{"compound": "single N2 molecule in an interstitial position in amorphous In2O3", "system": "relative to N2 in the gas phase, for EF at the conduction band minimum", "method": "DD-PBE0", "remark": "a learned potential made the glass; not checked against measurements; without dispersion", "standard deviation over sites beside voids of the formation energy (charge 0) [eV]": 0.26}
{"compound": "electron-attachment-induced cleavage of vapor-phase GeHF2 into neutral GeF2 and the atomic hydrogen anion", "method": "B2GP-PLYP-D3(BJ)//ωB97X-D3(BJ)", "remark": "not checked against measurements", "thermochemical threshold energy at 0 K [eV]": 0.46}
{"compound": "alpha-quartz SiO2", "space_group": "P3221", "system": "S on O's site next to interstitial O, charge 0, C1 symmetry, local vibrational mode: the only one, mainly a stretch of Si-O, in a phonon gap", "method": "RPBE at r2SCAN's lattice", "remark": "its lab check passed, but had no case like this", "harmonic wavenumber [cm-1]": 915}
{"compound": "gas-phase dissociative ionization e⁻ + Mo(MeCp)(CO)(NO) → Mo(MeCp)(NO)⁺ + CO + 2 e⁻", "method": "PBE0-D3(BJ)//ωB97X-D3(BJ)", "remark": "not checked against measurements; the double hybrid and the other functionals disagree", "thermochemical threshold energy at 0 K [eV]": 8.44}
{"compound": "3C-SiC (F-43m) with Te on 1.56% of the C sites (7.6×10²⁰ cm⁻³)", "system": "periodic array of neutral dopants, at the undoped r2SCAN lattice, no spin-orbit coupling", "method": "LAK on r2SCAN geometries", "remark": "the same calculation in HSE06 missed its lab check", "calculated change in the band gap on doping (between the host-like band edges) [eV]": -0.218}
{"compound": "amorphous Si3N4 with 4.3 NH2 and 4.3 NH per nm², carrying the product of Ru(chd)(CO)3 → Ru(chd)(CO)2* + CO", "system": "H2 adsorbed, 1.16 nm² cell, gas at 10 Pa", "method": "transition-state theory on optB88-vdW//r2SCAN+rVV10", "remark": "not checked against measurements; one patch of a glass that a learned potential made; the slab has a lower form", "log10 of the equilibrium fractional coverage by the intact molecule, ignoring reactions (250 °C)": -6.7}
{"compound": "protolytic elimination of H2 from SiH2Cl2 + H2O2 to form SiHCl2OOH in the gas phase", "method": "ωB97M-V//ωB97X-D3(BJ)", "Eckart tunneling factor at the highest transition state (100 °C)": 4.6, "Eckart tunneling factor at the highest transition state (200 °C)": 2.3, "Eckart tunneling factor at the highest transition state (300 °C)": 1.7, "Eckart tunneling factor at the highest transition state (400 °C)": 1.5}
{"compound": "V_O in a-In-Ga-Zn-O (In:Ga:Zn = 5:1:3)", "system": "Δμ = 0 relative to ½O2, EF = CBM, sample 2 with 168 atoms", "method": "HSE06", "remark": "a learned potential made the glass; not checked against measurements; the highest saddle's energy is only estimated; corrected for the glass's own relaxation", "lowest formation energy plus long-range migration barrier (charge +2) [eV]": 2.65}
{"compound": "Si (silicon)", "system": "substitutional Er (ErSi), each chemical potential set to the energy per atom of the pure element", "method": "rev-vdW-DF2 with HSE06 band edges", "remark": "not converged with the cell's size; the guest's 4f shell is frozen; not checked against measurements", "formation energy with Fermi level in mid gap [eV]": 2.33, "most stable charge with Fermi level in mid gap [e]": -1}
{"compound": "cubic Al (aluminum)", "space_group": "Fm-3m, no. 225", "system": "cleavage along a (111) plane doped with Si at Al sites, silicon sheet concentration 3.63/nm², equivalent to 1 in every 4 primitive planar cells, neutral supercell, split at an interlayer distance of 2.30 Å", "method": "r2SCAN", "remark": "this method missed its lab check", "change in the relaxed work of separation per Si atom (its segregation energy from the crystal to the new surface, negative if it embrittles) [eV]": -0.17, "relative change in the relaxed work of separation (from the pure crystal's) [%]": -5.1}
{"compound": "wurtzite GaN with B on 16.7% of the cation sites", "system": "(0001) film at 0% biaxial strain, one quasi-random Ga40B8N48 cell", "method": "r2SCAN", "remark": "not checked against measurements", "longitudinal sound speed along c at open circuit [km/s]": 8.20}
{"compound": "gas-phase ligand exchange WH2Cp2 + AlH3 → WH3Cp + AlH2Cp", "method": "PW6B95-D3(BJ)//ωB97X-D3(BJ)", "remark": "not checked against measurements; strong spin-orbit coupling is left out", "transition-state enthalpy at 298 K (relative to the separated reactants, triplet path, step 1 of 2) [kJ/mol]": 86.4}
{"compound": "HfZrO4", "space_group": "Pc", "system": "Ag on Hf's site, an ordered alloy, in its lowest form at each charge", "method": "HSE06", "remark": "the supercell may bias an open shell's anisotropy; not checked against measurements", "lowest principal value of the elastic dipole (positive if it expands the crystal) (charge -2, Fermi level at the valence band top) [eV]": 3.7, "middle principal value of the elastic dipole (positive if it expands the crystal) (charge -2, Fermi level at the valence band top) [eV]": 8.7, "highest principal value of the elastic dipole (positive if it expands the crystal) (charge -2, Fermi level at the valence band top) [eV]": 14.1}
{"compound": "amorphous CaMgSi2O6", "system": "reaction Ca-O + H2O → Ca-OH + H-O of one molecule with one Ca-O bond, at one 2.27 Å bond picked as typical, with the attacked Ca bonded to 6 O, and the leaving O to 1 Si and 2 Ca at angles of 117° and 135° to the bond", "method": "PBE0-D3(BJ) on r2SCAN+rVV10 geometries", "remark": "not checked against measurements; a learned potential made the glass; other bonds change too; the search is unsure in glasses with a metal", "energy of the molecule beside the bond before it reacts (relative to the free gas and the empty glass) [eV]": -0.68}
{"compound": "gaseous RuH2Cl", "system": "name: chlorodihydridoruthenium", "method": "ωB97X-D3(BJ)", "remark": "a species has a lower, rearranged form", "Hirshfeld charge on the Ru atom [e]": 0.35, "Hirshfeld charge on each H atom [e]": -0.07, "Hirshfeld charge on the Cl atom [e]": -0.22, "Hirshfeld spin population on the Ru atom": 0.93, "Hirshfeld spin population on each H atom": -0.01, "Hirshfeld spin population on the Cl atom": 0.09}
{"compound": "polar dissociation of an isolated PbI4 molecule by electron impact to isomerized PbI3⁺ and I⁻", "method": "r2SCAN-D4//ωB97X-D3(BJ)", "remark": "not checked against measurements", "thermochemical threshold energy at 0 K [eV]": 6.40}